## monoclinic Tl3CdSbO5 (C2/m, monoclinic)
r2SCAN+rVV10 results
exfoliation energy: 17.2 meV/Å^2

## monoclinic silicon arsenide (C2/m, monoclinic)
r2SCAN+rVV10 results
exfoliation energy: 16.3 meV/Å^2